DFT results

H-terminated 4H-SiC(0001) (one H per surface Si atom), etch step (*C)3SiH + CH3(g) → (*C)3Si• + CH4(g) (CH3• taking H), in-plane cell area of 0.98 nm² by r2SCAN+rVV10 (remark: on the hexagonally stacked one of this polytype's two terraces; charges from the smooth valence density) -> Bader charge on the reacting Si in the TS 2.55 e, Bader charge on the reacting H in the TS -0.45 e, Bader charge on the reacting C in the TS -0.14 e
N on O's site in amorphous In-Ga oxide (In:Ga = 1:1), at an O site originally bonded to Ga at 1.88 Å, Ga at 1.93 Å, In at 2.17 Å, Fermi level at the conduction band minimum, against ½N2 and ½O2 by DD-PBE0 (remark: a learned potential made the glass; not checked against measurements, and a related check on crystals missed; one site in one model) -> E_form, charge state +1 5.77 eV, E_form, charge state -1 3.76 eV
wz-GaN:Zn,Zr with 25% Zn and 25% Zr as percentages of all cation sites, fully relaxed, single Ga24Zn12Zr12N48 SQS by r2SCAN+rVV10 -> effective coordination number around Ga 3.9, d_mean(Ga), bond length 1.954 angstrom, effective coordination number around Zn 3.9, d_mean(Zn), bond length 2.036 angstrom, effective coordination number around Zr 3.9, d_mean(Zr), bond length 2.072 angstrom
reaction CH3C(O)CHC(O)CHO* + O* → CH3C(O)CHC(O)CO* + OH* on the Cu(111) surface by optB88-vdW//rev-vdW-DF2 (remark: the same calculation in rev-vdW-DF2 missed its lab check; the barrier may be too low, as DFT didn't follow the whole path) -> transition-state energy relative to the separately adsorbed reactants 0.91 eV
amorphous InGaZnO4 with 6.9 OH groups/nm², C atom (bonded to 3 H and C; one of 2 alike) of intact adsorbed iPrOH, coverage = 0.86/nm2 by HSE06 ΔSCF on r2SCAN+rVV10 geometries (remark: its lab check passed, but had no case like this; one small patch, and a learned potential made the glass; the surface is metastable, as it has a lower form) -> C 1s binding energy (referenced to the vacuum level of the adsorbate-free surface, calibrated to one measured line) 290.22 eV
monoclinic HfO2, complex formed by a vacant O site and a Si atom occupying a Hf lattice site, charge -1, spin 1/2, on the O site with 3 Hf at a mean 2.08 Å, about C1 symmetry, nucleus: O with 1 Si at 1.70 Å and 2 Hf at 2.08 to 2.19 Å, 1.7 Å from the atom with the most spin by HSE06 hybrid DFT -> p-orbital spin population in the atom's PAW sphere 0.025 electrons
coincidence interface of Cu(111) with Ru(0001), coincidence lattice with 13:12 surface cells, θ = 16.1°, ε(Ru) = -2.7%, -2.7% by DFT (PBEsol) (remark: the same calculation in r2SCAN missed its lab check; an idealized interface) -> adhesion work 3.51 J m-2
amorphous Al2O3 with 7.2 OH/nm², reaction Zr(NMe2)4 → Zr(NMe2)3* + NMe2* (Zr(NMe2)4 = tetrakis(dimethylamido)zirconium), supercell area of 1.11 nm² by ωB97M-V//r2SCAN+rVV10 (remark: r2SCAN+rVV10 missed its lab check on barriers; crowded by its periodic images; one patch of a glass that a learned potential made; other bonds change too; the saddle may be that of another motion; the slab has a lower form) -> transition-state level, with the zero of energy at the separated reactants -1.22 eV